Simulation summary

With r2SCAN, we obtain for a Mn-for-Si substitution (site 2 of 2) in 4H-silicon carbide (P63mc, #186) (1/16 substitution) a total spin moment per cell of 3 μ_B and a maximum site-projected spin moment of 3.056 μ_B.

Calculations on a Ge-for-Bi substitution (site 1 of 2) in SiBi4Se7 (P-3m1, #164) (1/12 substitution) with r2SCAN+rVV10 (remark: doubtful: the moment doesn't fit the electron count, so bands are partly filled on this k-mesh) yield a total spin moment per cell of 0.556 μ_B and a maximum site-projected spin moment of 0.041 μ_B.

With r2SCAN+rVV10, we obtain for a neutral Ge-site vacancy (site 2 of 2) in TiGe3O8 (P2/m, #10) (48-atom supercell) a total spin moment per cell of 4 μ_B and a maximum site-projected spin moment of 0.676 μ_B.

Calculations on a neutral Y-site vacancy in NaYP2S6 (P-1, #2) (40-atom supercell) with PBEsol (remark: doubtful) yield a total spin moment per cell of 0.434 μ_B and a maximum site-projected spin moment of 0.071 μ_B.